K2NaBi (F-43m); PBEsol; shear modulus (Hill average) 7.60 GPa; Young's modulus (Hill average) 19.53 GPa; elastic constant C11 21.24 GPa; elastic constant C12 12.01 GPa; elastic constant C44 10.63 GPa; Poisson's ratio (Hill average) 0.284
NiPd3In8 (Pm-3m, cubic); MACE-MPA-0 (machine-learned potential); shear modulus (Hill average) 26.68 GPa; Young's modulus (Hill average) 70.82 GPa; highest zone-centre vibration of the computed cell 156.7 cm⁻¹; energy of mixing from PdIn2 and NiIn2 in the Fm-3m structure 1.052 meV/atom; Poisson's ratio (Hill average) 0.327; longitudinal speed of sound in a polycrystal 3.574 km/s
Hf2Ti2Al3 (P6/mmm, hexagonal); PET-OMat-S (machine-learned potential); shear modulus (Hill average) 66.54 GPa; Young's modulus (Hill average) 164.6 GPa; elastic constant C11 211.8 GPa; elastic constant C12 45.12 GPa; elastic constant C13 60.46 GPa; elastic constant C33 183.9 GPa
Mg3Ir2PtIn3 (P-62m, hexagonal); SevenNet-l3i5 (machine-learned potential); shear modulus (Hill average) 29.03 GPa; Young's modulus (Hill average) 79.48 GPa; elastic constant C11 177.3 GPa; elastic constant C12 105.8 GPa; elastic constant C13 84.24 GPa; elastic constant C33 92.70 GPa
SrSb2SnO6 (R3); MACE-MPA-0 (machine-learned potential); shear modulus (Hill average) 12.44 GPa; Young's modulus (Hill average) 33.33 GPa; elastic constant C11 85.06 GPa; elastic constant C12 51.08 GPa; elastic constant C13 12.63 GPa; elastic constant C33 36.53 GPa
In3BP3As (R3m, rhombohedral); SevenNet-0 (machine-learned potential); shear modulus (Hill average) 17.34 GPa; Young's modulus (Hill average) 47.27 GPa; elastic constant C11 76.66 GPa; elastic constant C12 50.08 GPa; elastic constant C13 37.88 GPa; elastic constant C33 115.2 GPa
Pd2Ag3 (C2/m, monoclinic); EAM (force field); shear modulus (Hill average) 37.69 GPa; Young's modulus (Hill average) 103.2 GPa; Poisson's ratio (Hill average) 0.369; longitudinal speed of sound in a polycrystal 4.032 km/s; transverse speed of sound in a polycrystal 1.836 km/s; elastic Debye temperature 244.9 K
V2MoSi2 (P4/mbm); PBEsol; shear modulus (Hill average) 118.3 GPa; Young's modulus (Hill average) 299.6 GPa; elastic constant C11 385.9 GPa; elastic constant C12 168.0 GPa; elastic constant C13 140.8 GPa; elastic constant C33 283.0 GPa
Mg3Y2Lu (P4/mmm, tetragonal); MACE-MPA-0 (machine-learned potential); shear modulus (Hill average) 26.19 GPa; Young's modulus (Hill average) 65.60 GPa; elastic constant C11 61.58 GPa; elastic constant C12 35.59 GPa; elastic constant C13 35.35 GPa; elastic constant C33 61.94 GPa
AuTlI2Br2 (C2/c, monoclinic); rVV10; shear modulus (Hill average) 5.73 GPa; Young's modulus (Hill average) 15.53 GPa; highest zone-centre vibration of the computed cell 197.3 cm⁻¹; energy of mixing from AuTlBr4 and AuTlI4 in the C2/m structure -3.189 meV/atom; Poisson's ratio (Hill average) 0.355
Ag3Cu (I4/mmm); PET-MAD-S 1.6 (machine-learned potential); shear modulus (Hill average) 42.12 GPa; Young's modulus (Hill average) 110.5 GPa; elastic constant C11 124.5 GPa; elastic constant C12 88.41 GPa; elastic constant C13 80.19 GPa; elastic constant C33 133.6 GPa
MgAu6In (P-6m2, hexagonal); PET-OMAD-S (machine-learned potential); shear modulus (Hill average) 26.11 GPa; Young's modulus (Hill average) 73.45 GPa; elastic constant C11 160.9 GPa; elastic constant C12 117.2 GPa; elastic constant C13 113.3 GPa; elastic constant C33 168.5 GPa
Sr4ZnCuO6 (C2/m, monoclinic); SevenNet-l3i5 (machine-learned potential); shear modulus (Hill average) 48.51 GPa; Young's modulus (Hill average) 123.2 GPa; Poisson's ratio (Hill average) 0.270; longitudinal speed of sound in a polycrystal 5.403 km/s; transverse speed of sound in a polycrystal 3.034 km/s; elastic Debye temperature 406.6 K
FrCsAgInCl6 (F-43m, cubic); PET-MAD-S 1.6 (machine-learned potential); shear modulus (Hill average) 15.02 GPa; Young's modulus (Hill average) 38.72 GPa; highest zone-centre vibration of the computed cell 269.2 cm⁻¹; energy of mixing from Fr2AgInCl6 and Cs2AgInCl6 in the Fm-3m structure -4.043 meV/atom; Poisson's ratio (Hill average) 0.289; longitudinal speed of sound in a polycrystal 3.349 km/s
GaPS2Se2 (C2, monoclinic); PET-OMAD-S+D3(BJ) (machine-learned potential) (remark: doubtful: it relaxed to a cell whose proportions differ from the given one's by over 8%); shear modulus (Hill average) 22.16 GPa; Young's modulus (Hill average) 53.51 GPa; Poisson's ratio (Hill average) 0.207; longitudinal speed of sound in a polycrystal 3.824 km/s; transverse speed of sound in a polycrystal 2.324 km/s; elastic Debye temperature 273.8 K
Li3H3ICl2Br3 (Cm, monoclinic); PBEsol; shear modulus (Hill average) 4.66 GPa; Young's modulus (Hill average) 12.30 GPa; highest zone-centre vibration of the computed cell 2257 cm⁻¹; energy of mixing from LiHClBr and LiHIBr in the Cm structure 4.672 meV/atom; Poisson's ratio (Hill average) 0.319; longitudinal speed of sound in a polycrystal 2.528 km/s
MnGa2SO3 (P1, triclinic); PBEsol (remark: not the ground state); shear modulus (Hill average) 28.73 GPa; Young's modulus (Hill average) 76.54 GPa; highest zone-centre vibration of the computed cell 657.8 cm⁻¹; energy of mixing from MnGa2S4 and MnGa2O4 in the I-4 structure 6.548 meV/atom; Poisson's ratio (Hill average) 0.332; longitudinal speed of sound in a polycrystal 5.116 km/s
TaAgCo2 (P4/mmm, tetragonal); PET-OMat-S (machine-learned potential); shear modulus (Hill average) 61.34 GPa; Young's modulus (Hill average) 163.4 GPa; elastic constant C11 239.0 GPa; elastic constant C12 183.0 GPa; elastic constant C13 115.5 GPa; elastic constant C33 190.3 GPa
CaPbTe2 (R-3m, rhombohedral); PET-OMat-S (machine-learned potential); shear modulus (Hill average) 21.20 GPa; Young's modulus (Hill average) 53.38 GPa; elastic constant C11 61.77 GPa; elastic constant C12 19.00 GPa; elastic constant C13 28.14 GPa; elastic constant C33 58.44 GPa
Cs2AgRhH6 (P-3m1, trigonal); PET-OMAD-S (machine-learned potential); shear modulus (Hill average) 9.80 GPa; Young's modulus (Hill average) 25.57 GPa; elastic constant C11 30.17 GPa; elastic constant C12 12.65 GPa; elastic constant C13 2.97 GPa; elastic constant C33 123.8 GPa
NaFeO3 (R-3c, rhombohedral); PBEsol (remark: not the ground state); shear modulus (Hill average) 71.02 GPa; Young's modulus (Hill average) 186.7 GPa; largest spin moment on one atom 2.027 μB; Poisson's ratio (Hill average) 0.314; longitudinal speed of sound in a polycrystal 7.665 km/s; transverse speed of sound in a polycrystal 3.990 km/s
Hf3Fe2Ni (P4/mmm, tetragonal); MACE-MPA-0 (machine-learned potential); shear modulus (Hill average) 61.06 GPa; Young's modulus (Hill average) 159.0 GPa; elastic constant C11 233.8 GPa; elastic constant C12 83.55 GPa; elastic constant C13 89.90 GPa; elastic constant C33 208.6 GPa
GeSi10C (P3m1); MACE-MPA-0 (machine-learned potential); shear modulus (Hill average) 44.28 GPa; Young's modulus (Hill average) 112.1 GPa; elastic constant C11 145.2 GPa; elastic constant C12 50.58 GPa; elastic constant C13 41.40 GPa; elastic constant C33 161.5 GPa
LiCu3TiTe4 (P-43m, cubic); PET-MAD-S 1.6 (machine-learned potential); shear modulus (Hill average) 12.63 GPa; Young's modulus (Hill average) 34.19 GPa; elastic constant C11 59.54 GPa; elastic constant C12 28.57 GPa; elastic constant C44 11.02 GPa; Poisson's ratio (Hill average) 0.353
Y3AgAu2Cu3In3 (Imm2, orthorhombic); PET-MAD-S 1.6 (machine-learned potential); shear modulus (Hill average) 23.05 GPa; Young's modulus (Hill average) 62.95 GPa; highest zone-centre vibration of the computed cell 169.1 cm⁻¹; energy of mixing from YAgCuIn and YAuCuIn in the F-43m structure -2.513 meV/atom; Poisson's ratio (Hill average) 0.366; longitudinal speed of sound in a polycrystal 3.450 km/s
CaPt3Cu2 (P6/mmm); PET-OMat-S (machine-learned potential); shear modulus (Hill average) 61.94 GPa; Young's modulus (Hill average) 161.0 GPa; elastic constant C11 222.4 GPa; elastic constant C12 97.86 GPa; elastic constant C13 79.95 GPa; elastic constant C33 246.1 GPa
HfTi2Au9 (P-3m1, trigonal); MACE-MPA-0 (machine-learned potential); shear modulus (Hill average) 22.59 GPa; Young's modulus (Hill average) 64.19 GPa; highest zone-centre vibration of the computed cell 155.0 cm⁻¹; energy of mixing from TiAu3 and HfAu3 in the Pm-3m structure -3.986 meV/atom; Poisson's ratio (Hill average) 0.421; longitudinal speed of sound in a polycrystal 3.244 km/s
LiSrSb (P4/nmm); PET-OMat-S (machine-learned potential); shear modulus (Hill average) 24.39 GPa; Young's modulus (Hill average) 58.61 GPa; elastic constant C11 71.84 GPa; elastic constant C12 12.19 GPa; elastic constant C13 21.06 GPa; elastic constant C33 45.50 GPa
RbAlSe2 (R-3m, rhombohedral); PET-OMat-S (machine-learned potential); shear modulus (Hill average) 22.53 GPa; Young's modulus (Hill average) 57.06 GPa; elastic constant C11 70.47 GPa; elastic constant C12 29.98 GPa; elastic constant C13 20.47 GPa; elastic constant C33 83.76 GPa
BeCd3Te2Se2 (Cmm2, orthorhombic); BEEF-vdW; shear modulus (Hill average) 17.03 GPa; Young's modulus (Hill average) 44.97 GPa; highest zone-centre vibration of the computed cell 394.3 cm⁻¹; energy of mixing from BeCd3Se4 and BeCd3Te4 in the P-43m structure 15.05 meV/atom; Poisson's ratio (Hill average) 0.320; longitudinal speed of sound in a polycrystal 3.492 km/s
Y3Mg2In (P4/mmm, tetragonal); PET-OMAD-S (machine-learned potential); shear modulus (Hill average) 20.51 GPa; Young's modulus (Hill average) 53.59 GPa; elastic constant C11 54.67 GPa; elastic constant C12 43.16 GPa; elastic constant C13 41.28 GPa; elastic constant C33 54.90 GPa
TaW5Ti2 (I4/mmm, tetragonal); EAM (force field); shear modulus (Hill average) 111.6 GPa; Young's modulus (Hill average) 287.8 GPa; elastic constant C11 340.0 GPa; elastic constant C12 170.3 GPa; elastic constant C13 168.0 GPa; elastic constant C33 360.5 GPa